Simulation summary

| crystal | space group | case | theory | remark | result |
|---|---|---|---|---|---|
| Co2Si2Y | I4/mmm | on the lattice of CaCo2Si2 | HSE | without LO-TO splitting | ω_max(Γ) 409 1/cm |
| In2PSb | R3m | - | HISS+SOC | - | calculated energy gap 0.0 eV |
| CdFe2Ti8Zn | I4/mmm | +1.5% uniaxial strain along [001], other dimensions held | r²SCAN | - | average nearest-neighbour interatomic distance 2.711 Å; min. Fe–1NN distance 2.559 Å; longest Fe–X distance (X = first-shell neighbor) 2.561 Å |
| Cu4MnSe4 | I-42m | - | PET-OMat-S (machine-learned potential) | without LO-TO splitting | ω_max(Γ) 234 1/cm |
| CoIn2NiSb2 | R3m | +0.5% biaxial strain in the (10-10) plane | PET-OMat-S (machine-learned potential) | - | atomic volume 20 Å3/atom |
| In2Ga5P7 | I-4m2 | - | GGA-PBEsol | doubtful | one-third of the trace of the high-frequency dielectric tensor 10.96; isotropic average of the lattice thermal conductivity tensor at 300 K 36.66 W/mK; basal-plane (⊥ c) lattice thermal conductivity at T = 300 K 44.19 W/mK; direction-averaged lattice contribution to the thermal conductivity at 300 K with every element isotopically pure 38.26 W/mK; mean long-wavelength refractive index 3.310 |
| AlInN3Sc | P3m1 | - | r²SCAN | - | effective mass of electrons 0.57 m_e |
| CsMg4SbBi2 | P4/mmm | - | r²SCAN | doubtful | effective mass of electrons 0.30 m_e |
| CrGa2O4 | P-3m1 | - | rVV10 | - | magnetic moment per atom 0.5 μ_B/atom |
| Ag2Cu2SbSn | P4mm | - | MACE-MPA-0 (machine-learned potential) | - | K_0 75 GPa |
| FeNbTi2V2 | C2/m | - | HSE | - | atomic volume 15 Å3/atom |
| La2PdSn3 | Cm | - | MACE-MPA-0 (machine-learned potential) | - | G_VRH 24.87 GPa; polycrystalline Young's modulus (Hill) 65.99 GPa; Hill-averaged Poisson ratio 0.327; v_L (polycrystal) 3.561 km/s; shear sound speed (polycrystalline) 1.807 km/s; elastic Debye temperature θ_D 201.2 K |
| CdK2O4Zr | I-4 | - | r²SCAN | - | static dielectric constant ε_0 9 |
| SSe3Zr2 | C2/m | - | r²SCAN+rVV10 | - | formation enthalpy -1.6 eV atom⁻¹ |
| TaW5 | Cmmm | -2.4% uniaxial strain along [001] | SevenNet-l3i5 (machine-learned potential) | - | softest optical mode frequency at q = 0 (negative if unstable) 111.9 1/cm |
| Ba3Mg3Sb2AsH3 | R3 | - | r²SCAN+D3(BJ) | - | one-third of the trace of the high-frequency dielectric tensor 7.583; mean long-wavelength refractive index 2.754; optical birefringence (extraordinary minus ordinary) -0.140 |